- gallium arsenide, S-vacancy pair (S_As–Va_Ga), charge -1, spin 1/2, about Cs symmetry, nucleus: As with 3 Ga at 2.43 to 2.47 Å, with the most spin, mean of 2 alike: r²SCAN on HSE06 geometries CQ(⁷⁵As) 39.9 MHz, Voronoi spin population of the atom 0.240 electrons